Simulation summary

## (110) Hf$_{2}$Ge$_{3}$ surface (Pmmn, no. 59)
r2SCAN+rVV10 results
work function: 4.24 eV

## (021) NdCrB$_{4}$ surface (Cmmm, no. 65)
DFT (r2SCAN) results
work function: 3.83 eV

## (114) Rh$_{2}$Te surface (I4/mmm, no. 139)
DFT (r2SCAN) results
work function: 4.65 eV

## (11$\bar{2}$0) Rb$_{2}$K$_{4}$O surface (P$\bar{6}$m2, no. 187)
DFT (r2SCAN) results
work function: 2.09 eV

## (111) Bi$_{3}$Rh$_{3}$O$_{11}$ surface (Pn$\bar{3}$, no. 201)
DFT-PBEsol results
work function: 5.12 eV

## (131) Zr$_{9}$S surface (Fddd, no. 70)
DFT (r2SCAN) results
work function: 3.40 eV

## (100) SrCaTi$_{2}$Pd$_{4}$Sb$_{4}$ surface (I$\bar{4}$, no. 82)
DFT (r2SCAN) results
work function: 3.34 eV

## (100) Ru$_{3}$OsSi$_{4}$ surface (Im$\bar{3}$m, no. 229)
DFT (r2SCAN) results
work function: 4.66 eV

## Co3P (P4/nmm), (101) surface
DFT (r2SCAN) results
work function: 4.42 eV

## ReTcB4 (Pmma), (102) surface
DFT (r2SCAN) results
work function: 4.85 eV

## NbSe (R-3m), (01-12) surface
DFT (r2SCAN) results
work function: 3.74 eV

## (103) Ta$_{2}$WSi$_{6}$ surface (I4/mmm, no. 139)
r2SCAN+rVV10 results
work function: 5.05 eV

## tricopper germanide (Cu$_{3}$Ge) (Fm$\bar{3}$m, no. 225), (211) face
DFT (r2SCAN) results
work function: 4.71 eV
experiment: Cu3Ge (ε1, orthorhombic, Pmmn): work function = 4.47 eV (film, epitaxial on c-plane sapphire, average, calibrated against HOPG, KPFM)

## HfTaAs2 (P-6m2), (11-24) surface
r2SCAN+rVV10 results
work function: 4.11 eV

## (210) Ba$_{6}$Sn$_{2}$NH surface (Fm$\bar{3}$m, no. 225)
DFT (r2SCAN) results
work function: 2.26 eV

## (101) MgZrSb surface (Pnma, no. 62)
DFT (r2SCAN) results
work function: 3.89 eV